Computed values

[PBEsol on r²SCAN+rVV10 geometries] rutile TiO2, (001) film strained 25% of the way to the lattice of SnO2, space group I212121, the ideal rutile cell's axes a ≤ b (remark: not checked against measurements; its symmetry isn't settled): mean Born effective charge of Ti along a = 6.10 e, mean Born effective charge of Ti along b = 6.10 e, mean Born effective charge of Ti along c = 7.65 e, mean Born effective charge of O along a = -3.05 e, mean Born effective charge of O along b = -3.05 e, mean Born effective charge of O along c = -3.83 e
[r²SCAN+rVV10] tetragonal (P42/nmc) Hf0.5Zr0.5O2 co-doped with Gd on 6.25% and Ti on 3.12% of the cation sites, with compensating vacancies on 1.56% of the O sites, cell and ions relaxed to zero stress, single Zr15Hf14Gd2TiO63 SQS cell: effective coordination number of Gd = 7.9, mean bond length of Gd = 2.344 Å, effective coordination number of Hf = 6.9, mean bond length of Hf = 2.148 Å, effective coordination number of Zr = 6.5, mean bond length of Zr = 2.147 Å
[scalar-relativistic Hartree-Fock] isolated system of one neutral iron atom and one neutral antimony atom, lowest state found, referenced to the free atoms (remark: not checked against measurements): interaction energy (1.3 Å apart) = 49.07 eV, interaction energy (1.4 Å apart) = 33.22 eV, interaction energy (1.5 Å apart) = 22.81 eV, interaction energy (1.6 Å apart) = 15.80 eV, interaction energy (1.8 Å apart) = 7.316 eV, interaction energy (2 Å apart) = 3.356 eV
[optB88-vdW//rev-vdW-DF2] the reaction Sc(acac)3* → Sc(acac)2* + acac* on Al/Sc-terminated Al3Sc(111), acac: acetylacetonate (remark: the same calculation in rev-vdW-DF2 missed its lab check; DFT didn't follow the whole path): activation barrier from the adsorbed reactant = 0.58 eV, energy of the transition state relative to the gas-phase reactant = -2.57 eV